Calculated properties

Task: estimate the rev-vdW-DF2 result for adsorbed CH3C(O)CHCHCHCHCH on Mo(110).
Answer: shortest C–Mo bond length between adsorbate and surface 2.17 angstrom, shortest H–Mo bond length between adsorbate and surface 2.02 angstrom, shortest O–Mo bond length between adsorbate and surface 2.13 angstrom, d_max(C-C) within the adsorbate 1.50 angstrom, max. C-H bond length (adsorbate) 1.16 angstrom and r(C–O) within the adsorbate 1.38 angstrom